Computed values

| compound | system | theory | remark | highest filled level relative to the vacuum (on the atom's side) [eV] | lowest empty level relative to the vacuum (on the atom's side) [eV] |
|---|---|---|---|---|---|
| one Zn atom on a substrate-free GaS single layer with an isolated S vacancy in the uppermost S plane | at its adsorption site for approach from above, sheet supercell of 63 atoms | r2SCAN+rVV10 | - | -5.87 | -4.08 |
| single Cs atom on unsupported 1H-phase MoS₂ monolayer with one substitutional O at an upper-face S site | at its adsorption site for approach from above, sheet supercell of 81 atoms | HSE06+rVV10 on r2SCAN+rVV10 geometries | the spin state depends on the k-mesh | -3.70 | -3.41 |
| Pd/1H-MoS₂ free-standing monolayer with two adjacent top-face S monovacancies (one Pd atom) | at its adsorption site for approach from above, sheet supercell of 79 atoms | HSE06+rVV10 on r2SCAN+rVV10 geometries | - | -6.20 | -4.61 |
| single Ni atom on freestanding 1T-PtS₂ monolayer with two S vacancies at nearest sites on opposite faces | adsorption site, 46-atom periodic sheet | r2SCAN+rVV10 | - | -5.96 | -5.04 |
| single Al atom on freestanding 1H-WS₂ monolayer with two adjacent S column vacancies (four S atoms missing) | adsorption site, 77-atom periodic sheet | r2SCAN+rVV10 | - | -5.65 | -4.90 |
| single Sc adatom on a free-standing h-BN monolayer containing a single N vacancy | at its adsorption site for approach from above, sheet supercell of 71 atoms | HSE06+rVV10 on r2SCAN+rVV10 geometries | - | -3.72 | -2.31 |
| single Au atom on freestanding 1T-PtSe₂ monolayer with one Se vacancy in the top Se layer | at its adsorption site for approach from above, sheet supercell of 47 atoms | r2SCAN+rVV10 | - | -4.69 | -4.46 |
| one sodium atom on an unsupported 1H-MoTe₂ monolayer with a pair of tellurium vacancies stacked directly above one another in the two faces | adsorption site, 61-atom periodic sheet | HSE06+rVV10 on r2SCAN+rVV10 geometries | - | -4.72 | -3.61 |
| single Ru atom on freestanding pristine monolayer 1H-WS₂ | adsorption site, 81-atom periodic sheet | HSE06+rVV10 on r2SCAN+rVV10 geometries | - | -5.26 | -3.90 |
| single Bi atom on unsupported 1H-phase MoS₂ monolayer with one substitutional O at an upper-face S site | at its adsorption site for approach from above, sheet supercell of 81 atoms | HSE06+rVV10 on r2SCAN+rVV10 geometries | - | -5.37 | -4.28 |
| one bismuth atom on an unsupported 1H-phase MoSe₂ monolayer with one selenium vacancy on the upper side | at its adsorption site for approach from above, sheet supercell of 80 atoms | HSE06+rVV10 on r2SCAN+rVV10 geometries | - | -5.61 | -4.97 |
| Al single atom on free-standing 1H-phase MoS₂ monolayer with one Re dopant occupying one Mo site | adsorption site, 81-atom periodic sheet | HSE06+rVV10 on r2SCAN+rVV10 geometries | - | -4.93 | -4.12 |